DD-r2SCAN gives a lithium atom occupying a hafnium lattice site in m-hafnia (net magnetization 0 μB (q = -1), 1 μB (q = -2), metastable geometry for q = -2) (remark: one charge is never the lowest (negative U); the host also self-traps holes; such values missed their lab check) a vertical photoionization energy (hole release from charge -1) of 6.54 eV.
HISS gives a tellurium atom occupying an oxygen lattice site in β-gallium(III) oxide (C2/m) (3-coordinate O site, mean O–Ga bond length 1.91 Å, spin-only moments 1 μB (charge +5) and 0 μB (charge +4)) (remark: it has rearranged away from the named sites; one charge is never the lowest (negative U); the same atoms are lower as another defect; an unsure charge correction; the host also self-traps holes; such values missed their lab check) a vertical photoionization energy (hole release from charge +5) of 3.02 eV.
hybrid DFT (HSE06) predicts that an interstitial nitrogen atom in α-quartz silica (P3$_{2}$21) (net magnetization 0 μB (q = -1), 1 μB (q = -2), metastable geometry for q = -1) (remark: a lower electronic state was found; one charge is never the lowest (negative U); such energies were too low in their lab check) has a vertical photoionization energy (electron release from charge -2) of 4.47 eV and a vertical emission energy if radiative (hole capture at charge -2) of 3.35 eV.
hybrid DFT (HSE06) gives a silver atom occupying a gallium lattice site in IGZO (InGaZnO$_{4}$) (P2/m) (cation-ordered cell, M = 1 μB at charge -1, M = 0 μB at charge -2) (remark: such energies were too low in their lab check) a vertical photoionization energy (electron release from charge -2) of 1.56 eV and a vertical emission energy if radiative (hole capture at charge -2) of 1.46 eV.